First-principles data

- first transition state in the aqueous cleavage of the Si-Si bond of Si(SiH3)2F-SiH3 (a cluster model of silicon) by OH⁻ with N(CH3)4⁺, 3 further explicit waters, etchant at 1 mol/L, its parts already together, associative path; at this point: Si-O forms and H transfer: ωB97M-V/SMD//B3LYP-D4 (remark: a structure keeps a stray imaginary mode) Wiberg bond index (WBI) for the Si-Si bond to the departing group 0.97, partial charge on the central Si from IAO population analysis 0.55 e, leaving-silicon IAO charge 0.38 e, WBI(Si–O, forming) 0.20
- intermediate in the aqueous oxidation of the Si-Si bond of SiF3-SiH2BH3⁻ (a cluster model of boron-doped silicon) by H2O2, 3 further explicit waters, etchant at 1 mol/L, multistep oxidation; at this point: adduct: ωB97M-V/SMD//B3LYP-D4 Wiberg bond index (WBI) for the Si-Si bond to the departing group 0.90, partial charge on the central Si from IAO population analysis 1.60 e, leaving-silicon IAO charge 0.24 e, WBI(Si–O, new bond) 0.43